{"compound": "the reaction Ti(N(CH3)2)* → Ti* + N(CH3)2* on Si/Ti-terminated Ti5Si3(0001)", "method": "rev-vdW-DF2", "remark": "this method missed its lab check; the program warned about an electronic state", "activation energy from the adsorbed reactant [eV]": 0.64}
{"compound": "the reaction C6H6* → cyclo[CCHCHCHCHCH]* + H* on Ir(111)", "method": "RPBE//rev-vdW-DF2", "activation energy from the adsorbed reactant [eV]": 1.26, "ETS relative to the gas-phase reactant [eV]": 0.76}
{"compound": "PF3* → PF2* + F* on Al/Rh-terminated RhAl(110)", "method": "rev-vdW-DF2", "remark": "this method missed its lab check", "activation energy from the adsorbed reactant [eV]": 0.94, "ETS relative to the gas-phase reactant [eV]": -0.81}
{"compound": "reaction EtCpH* → (EtCp)* + H* on Al/Ir-terminated IrAl(110)", "system": "EtCpH: 1-ethylcyclopentadiene", "method": "RPBE//rev-vdW-DF2", "activation energy from the adsorbed reactant [eV]": 1.11, "ETS relative to the gas-phase reactant [eV]": 0.52}